When Ba2 C1 Cu2 S1 (space group P-6m2, no. 187) is calculated with DFT (r2SCAN), the D(E) averaged from about 0.2 eV below to about 0.2 eV above EF is 0.189 states/eV per atom.
We ran DFT (r2SCAN) on Sr4Mn2Fe7O17 (space group P1) and found that its maximum local spin moment is 4.260 μ_B.
When ordered W0.5Mo0.5SSe (space group P3m1, no. 156) (+1.5% biaxial strain parallel to (0001)) is calculated with vdW-DF-C09 (remark: doubtful), the average electron effective mass is 0.74 mₑ.
When Mg1 O2 Sn1 (space group P4mm, no. 99) is calculated with DFT (LDA), the formation energy from the elements is -2.1 eV per atom.